Calculated properties

bare α-quartz SiO₂(0001) reconstructed into surface Si–O–Si bridges, etch step (*O)SiF3 + HF(g) → *OH + SiF4(g) (HF breaking the last Si-O back bond; once the site has reacted with 3 HF), 1.44 nm² cell | r²SCAN+rVV10 | O–H distance of the newly created bond at the product geometry: 0.97 Å
bare Ag(111) surface, etch step CCl4(g) → CCl3 (on 1 Ag) + Cl (on 3 Ag) (CCl4 breaking its C-Cl bond), 1.15 nm² cell | RPBE//r²SCAN+rVV10 (remark: not checked against measurements) | energy of adsorption before the reaction step (negative if bound): 0.41 eV | ΔE_rxn (separated reactants → product): -0.07 eV
hydroxylated monoclinic ZrO2(-111), with 4.5 bridging OH per nm², reaction O-H* + AlEt3 → O-AlEt2* + C2H6 (first ligand exchange), 1.33 nm² cell | RPBE//r²SCAN+rVV10 (remark: r2SCAN+rVV10 missed its lab check on barriers) | reaction barrier with respect to the adsorbed initial state: 0.80 eV | energy of the transition state with respect to the infinitely separated reactants: 0.40 eV | reverse barrier from the adsorbed products: 2.37 eV
the reaction SiH3SiHSiH3* → SiH3SiH* + SiH3* on Si-terminated Mo5Si3(110) | harmonic transition-state theory on r²SCAN+rVV10//rev-vdW-DF2 (remark: the same calculation in rev-vdW-DF2 missed its lab check on barriers) | log10 of the forward rate coefficient in s⁻¹ at 200 °C: 8.3 | log10 of the forward rate coefficient in s⁻¹ at 300 °C: 9.1 | log10 of the forward rate coefficient in s⁻¹ at 400 °C: 9.6 | log10 of the site-normalized backward rate constant in s⁻¹ at unit coverages, 300 °C: 0.2
polar orthorhombic HfO₂ (space group 29) with a cation-site Sn fraction of 6.25%, (001) film at +2% biaxial strain, one quasi-random Hf30Sn2O64 cell | r²SCAN+rVV10 | average bond distance of Sn to its bonded neighbors: 2.098 Å
aqueous Si–N hydrolysis of the SiF₃-N(SiH₃)₂ cluster model of SiN_x with water as the attacking species, 4 further explicit waters, in pure water, an alternative to the lowest path found, associative path | r²SCAN-D4/SMD//B3LYP-D4 (remark: this method missed its lab check; ωB97M-V's Si-N barriers are far below those from measured etch rates) | Δ‡G at 25 °C (greatest increase from the reactants or any preceding local minimum): 33.4 kJ mol⁻¹
layered hexagonal (held flat) AlN with Mg on 8.33% of the cation sites and Ti on 8.33% of the cation sites, clamped to the wurtzite phase's (0001) plane at +1% biaxial strain, one quasi-random Al40Mg4Ti4N48 cell | r²SCAN+rVV10 (remark: not checked against measurements) | energy referenced to the wurtzite film: 248.1 meV per formula unit
rutile TiO2 with 1 Lu for Ti and 1 F for O in 16 formula units, lowest arrangement found, stress-free, space group Cm, the ideal rutile cell's axes a ≤ b | PBEsol on r²SCAN+rVV10 geometries (remark: this method missed its lab check; the rutile cell can't hold a distortion that may lower it) | aa component of the electronic dielectric tensor: 6.84 | b-axis optical permittivity: 6.84 | high-frequency dielectric constant along c: 8.17
Co in P6₃/mmc, freestanding 0.79-nm-thick (0001)-oriented thin film, 4 atomic layers, with 9.6 O atoms/nm² adsorbed in an ordered layer on the top face, 300 K, current along [1-100] | RPBE on rescaled PBEsol geometries (remark: not checked against measurements) | ballistic conductance divided by width (G_b/W): 9.04 G₀/nm | area-normalized ballistic conductance: 0.862 ×10¹⁵ S/m² | (G_bal/A)/(G_bal/A)_bulk: 0.833 | ratio of electrical conductivity to that of the bulk for a common constant relaxation time: 0.584 | relative contribution of the majority spin channel to the total ballistic conductance: 36 %
β-Si3N4(10-10) with 4.5 NH2 and 4.5 NH per nm², band of the symmetric C-H stretch of CH3 bonded to Si (3 modes per cell) at the reacting site after the step N-H* + SiMe3(NMe2) → N-SiMe3* + HNMe2, 1.3 nm² cell | r²SCAN+rVV10 (remark: such values missed their lab check in r2SCAN+rVV10; the product may have lower forms) | harmonic frequency ω of the band's lowest-frequency mode: 3001 1/cm | highest harmonic frequency in the band: 3014 1/cm | harmonic wavenumber ν̃ probed by a surface-normal electric field: 3012 1/cm | band position (harmonic, electric vector parallel to the surface): 3005 1/cm
gaseous Sc(Me-amd)3, 10 Pa in 100 Pa of N2, Me-amd: N,N'-dimethylacetamidinate | unimolecular rate theory on r²SCAN-D4//PBE0-D3(BJ) (remark: the same calculation in ωB97M-V missed its lab check on main-group rates) | log10(k_max / s⁻¹) for total one-step unimolecular decomposition at 100 °C, with k_max an upper bound: -18.3 | log10(k_max / s⁻¹) for total one-step unimolecular decomposition at 200 °C, with k_max an upper bound: -10.8 | log10(k_max / s⁻¹) for total one-step unimolecular decomposition at 300 °C, with k_max an upper bound: -5.7 | log10(k_max / s⁻¹) for total one-step unimolecular decomposition at 400 °C, with k_max an upper bound: -2.0
3C-SiC in F4̄3m, copper incorporated on the silicon sublattice, 3C polytype, charge 0, spin 3/2, about Td symmetry, nucleus: Si with 4 C at 1.88 to 1.89 Å, 6.17 Å from the atom with the most spin, mean of 12 alike | r²SCAN on HSE06 geometries (remark: the isotropic part lacks core polarization) | isotropic ²⁹Si hyperfine parameter A_iso: -0.33 MHz | anisotropic part b of the silicon-29 hyperfine interaction (where A∥ = a + 2b): -0.30 MHz
Cr atom inserted into amorphous InGaZnO₄, charge +3, Fermi level at mid-gap, mean over cells' lowest sites | r2SCAN (remark: not checked against measurements; a learned potential made the glass) | formation energy in the Cr-rich limit (bulk Cr reference): -4.22 eV | solution energy with a gas-phase Cr atom as reference: -7.71 eV
the reaction CoCp(CO)2* → CoCp(CO)* + CO* on Co/Si-terminated CoSi(100) precovered with 2.6 N(CH3)2 per nm², 1.56 nm² cell | harmonic transition-state theory on rev-vdW-DF2 (remark: this method missed its lab check on clean surfaces' barriers; no saddle, as the path falls straight to the products; may be too fast, as any rise to the separated fragments isn't counted) | base-10 logarithm of the reaction probability per incident gas molecule at 300 °C, if not blocked by the layer: 0.0
surface reaction CH₃OH_ads → CH₃O_ads + H_ads on Mo(110) with 4.5 × 10¹⁴ cm⁻² of preadsorbed N(CH₃)₂, 1.12 nm² cell | harmonic transition-state theory on optB88-vdW//rev-vdW-DF2 (remark: the same calculation in rev-vdW-DF2 missed its lab check on clean surfaces' barriers; the layer rearranges into a higher form than its reference, and a lower one may exist; any barrier to entering the layer is left out) | base-10 logarithm of the reaction probability per incident gas molecule at 300 °C, if not blocked by the layer: -1.9
(1̄11) HfF₄, reaction HfCl3* + F* + SiCl4(g) → HfCl4* + SiFCl3(g) at a top Hf atom (originally bonded to 6 F), 1.78 nm² cell | rev-vdW-DF2//r²SCAN+rVV10 (remark: not checked against measurements; a state may be metastable) | energy of reaction for ligand uptake: 0.29 eV
[Hf(C₂H₄NO₂)(OH)₅]²⁻ + C₂H₅NO₂ ⇌ [Hf(C₂H₄NO₂)₂(OH)₄]²⁻ + H₂O in water, ligand, in any protonation state: glycinate | PBE0-D3(BJ)/SMD//B3LYP-D4 with 12 explicit outer waters (remark: not checked against measurements, and ωB97M-V/SMD's mean absolute error on binding constants is 2.5 log units) | log K at 25 °C: -1.1
amorphous HfO2 with 6.7 OH per nm², surface Hf atom (bonded to 6 O, and to Cl of the adsorbate; 3.1 Å below the adsorbate-free surface's top heavy atom) beside the adsorbed product of the step O-H* + TaCl5 → O-TaCl4* + HCl, coverage 0.84 per nm² | r²SCAN ΔSCF on r²SCAN+rVV10 geometries (remark: its lab check passed, but had no case like this; one small patch, and a learned potential made the glass; its calibration, in a metal, may not carry over; the product may have lower forms; less sure for a transition metal in a compound) | E_B(Hf 4f7/2) (adsorbate-free surface E_vac = 0, calibrated to one experimental line): 21.07 eV
cubic La₂O₃ in Ia3̄, gold in an interstitial position | r²SCAN with HSE06 band edges (remark: a lower state may be missing; the carriers may be the host's own; such peaks were too low in GaN) | luminescence peak if a centre of charge +3 captures an electron radiatively: 1.99 eV
amorphous In-Ga-Zn oxide (In:Ga:Zn = 2:1:3), Zn atom (bonded to 4 O; 3.21 Å from the defect) at an O vacancy holding one H (charge -1; as H on metal; the missing O was bonded to 2 In, 1 Ga and 1 Zn; nearest metals In at 1.8 Å, In at 2.2 Å, Ga at 2.4 Å, Zn at 2.8 Å and Zn at 3.4 Å) | HSE06 on r²SCAN geometries (remark: such values missed their lab check; a learned potential made the glass; it may ionize in a larger cell; metals trap two of the electrons, and in HSE06 such forms are almost never as stable as charge +1; includes a lasting rearrangement of the glass) | ⁶⁷Zn quadrupolar coupling constant C_Q: 24.8 MHz
N dopant at the O site of amorphous Ga-Zn-O with cation ratio Ga:Zn = 1:2, at an O site originally bonded to Ga at 1.86 Å, Ga at 1.88 Å, Zn at 1.96 Å | r2SCAN (remark: a learned potential made the glass; not checked against measurements, and a related check on crystals missed; one site in one model) | (+/-) charge transition level above the VBM: 0.41 eV
amorphous Ga-Zn-O with Ga:Zn = 1:1, O atom (of those within 4 Å) whose 1s level changes most at interstitial H (charge -1) | HSE06 ΔSCF on r²SCAN geometries (remark: not checked against measurements; a learned potential made the glass; without the cell's charged background, about 0.2 eV higher per unit of positive charge; some sites aren't minima in HSE06; some sites include a lasting rearrangement of the glass; most sites probably have a lower form) | O 1s core-level shift (CLS) averaged over 34 sites and referenced to the mean O binding energy in the defect-free film: -0.40 eV | O 1s core-level shift (CLS) from the mean O 1s BE of the defect-free film, minimum across 34 sites: -1.42 eV | O 1s chemical shift with respect to the average O 1s binding energy in the defect-free film, highest of 34 sites: 0.62 eV | average O 1s BE shift for the 9 sites with 2 Ga and 1 Zn nearest neighbors (vs. the O mean in the defect-free film): -0.43 eV | average O 1s BE shift for the 6 sites with 2 Ga and 2 Zn nearest neighbors (vs. the O mean in the defect-free film): -0.32 eV | average O 1s BE shift for the 8 sites with 1 Ga and 2 Zn nearest neighbors (vs. the O mean in the defect-free film): -0.75 eV
amorphous phase of In-Ga-Zn-O with 1:1:2 cation stoichiometry, O atom (bonded to 2 In and 1 Ga; 3.79 Å from the defect) at an O vacancy holding two H (charge +2; as one H on metal and a hydroxyl; the missing O was bonded to 1 Ga and 2 Zn; nearest metals Ga at 1.9 Å, Zn at 2.0 Å, Zn at 2.5 Å, Ga at 3.3 Å and Zn at 3.4 Å) | r2SCAN (remark: not checked against measurements; a learned potential made the glass; without the cell's charged background, about 0.2 eV higher per unit of positive charge; with the core hole its sign may differ) | O 1s XPS binding energy shift (initial-state approximation) referenced to the mean of all O sites in the defect-free film: -0.02 eV | initial-state O 1s core-level binding energy shift relative to the same atom in the defect-free structure: 0.09 eV
second intermediate in the aqueous cleavage of the Si-N bond of Si(NHSiH3)2(NH2)-NHSiH3 (a cluster model of silicon nitride) by HF2⁻ with NH4⁺, 3 further explicit waters, etchant at 1 mol/L, its parts already together, associative path; at this point: adduct | B3LYP-D4/C-PCM | internuclear distance of the scissile Si–N bond to the leaving group: 1.846 Å | Si–F bond distance (new bond): 1.735 Å | bond angle between the newly attached and departing groups: 88 degrees